Simulation summary

- borosilicate glass with four B to 15 Si (modelled as Si30B8O72), reaction B-O + NH3 → B-NH2 + H-O of one molecule with one B-O bond, at one 1.37 Å bond picked for a low product, with the attacked B bonded to 3 O, and the leaving O to 2 B at an angle of 130° to the bond, with the molecule beside it, before it reacts: r2SCAN+rVV10 (remark: the glass is a bond-switching model) distance between the attacked B and the leaving O 1.44 Å, distance from the molecule-derived N to the attacked B site 1.66 Å, N–H distance (N from the molecule, H the transferred atom) 1.02 Å, interatomic distance between the departing O and the migrating H 2.76 Å
- borophosphosilicate glass (Si28B6P4O75, B:P:Si = 3:2:14), reaction B-O + H2O → B-OH + H-O of one molecule with one B-O bond, at one 1.36 Å bond picked for a low product, with the attacked B bonded to 3 O, and the leaving O to 1 B and 1 Si at an angle of 149° to the bond, with the molecule beside it, before it reacts: r2SCAN+rVV10 (remark: the glass is a bond-switching model) distance between the attacked B and the leaving O 1.37 Å, distance from the molecule-derived O to the attacked B site 2.88 Å, O–H distance (O from the molecule, H the transferred atom) 0.97 Å, interatomic distance between the departing O and the migrating H 4.37 Å